Calculated properties

## Co deposition on an Co(0001) substrate by thermal ALD with sequential exposures to Co(CH<sub>2</sub>CHCH<sub>2</sub>)(CO)<sub>3</sub> and then O<sub>3</sub>, doses: 10 Pa for 2 s then 100 Pa for 10 s, with 5 s purges
a mean-field microkinetic model on RPBE//rev-vdW-DF2 (worse than guessing on published processes) results
remark: this model missed its lab check; the growth of metal is probably false, as such processes give oxides; the model has no sink for the precursor's carbon, so any that stays limits growth; saturation is unsure, as dense layers rebuild the surface; self-limited growth
net Co growth per cycle (200 °C): 1.4 atoms/nm²
net Co growth per cycle (300 °C): 1.9 atoms/nm²
net Co growth per cycle (400 °C): 2.0 atoms/nm²